We ran DFT-PBEsol on the Ta-Pt compound TaPt7 (space group I4/mmm) and found that its density is 21.07 g/cm3, its average nearest-neighbor distance ⟨d_NN⟩ is 2.750 Å, its unit cell dimension a is 3.941 Å, its c-axis lattice parameter is 15.69 Å and its ⟨d⟩ from the Pt site to its 12 NNs is 2.787 Å.

When Ba4SrPbN2Bi2 (space group Cmmm) is calculated with DFT-r2SCAN, the density is 6.705 g/cm3 and the average nearest-neighbor distance ⟨d_NN⟩ is 2.890 Å.

When CrSi (chromium silicide) (space group P2_13) (+1.5% biaxial strain parallel to (110)) is calculated with DFT-r2SCAN, the density is 5.506 g/cm3, the average nearest-neighbor distance ⟨d_NN⟩ is 2.297 Å, the shortest Cr nearest-neighbour distance is 2.286 Å, the maximum distance from Cr to its first-shell neighbors is 2.844 Å and the strain along the (110) plane normal is -0.953 %. Experimentally, unstrained CrSi (cubic, P213) has a density of 5.43 g/cm³ (theoretical density).

When Pb2OPo (space group P4/nmm) is calculated with DFT-r2SCAN, the density is 9.448 g/cm3, the average nearest-neighbor distance ⟨d_NN⟩ is 2.627 Å, the unit cell dimension a is 4.796 Å, the c-axis lattice parameter is 9.769 Å and the d_avg (Pb site to first-shell neighbours) is 2.492 Å.